Q: What does r2SCAN give for CaPtAl4 (Pmma, No. 51)?
A: The (ρλ)_max (worst transport axis) is 35.5 ×10⁻¹⁶ Ω m².

Task: estimate the r²SCAN+rVV10 shifted to the HSE06 gap result for Al2TeSCl2 (Cm, No. 8).
Answer: direct optical absorption onset E_onset at 1 μm⁻¹ 3.22 eV, calculated blueshift of the absorption onset from the bandgap 0.06 eV, direct optical absorption onset E_onset at 10 μm⁻¹ 4.81 eV, absorption coefficient at 589 nm from direct transitions 0.00 per μm and photovoltaic efficiency limit of a 0.5 μm film from direct optical transitions 2.6 %

Task: estimate the r2SCAN result for NiGa (C2/m, No. 12).
Answer: absorption cross section per particle volume (C_abs/V) for a small sphere immersed in water, 400 to 700 nm 20 μm²/μm³ and absorption cross section per particle volume (C_abs/V) for a small sphere immersed in water, 700 to 1350 nm 5.9 μm²/μm³

Q: What does r2SCAN give for Sc3MnAl3Ge2 (P-62m, No. 189)?
A: The minimum Mn–Al interatomic distance is 2.57 Å, the minimum Al–Ge interatomic distance is 2.61 Å and the minimum Sc–Mn interatomic distance is 2.78 Å.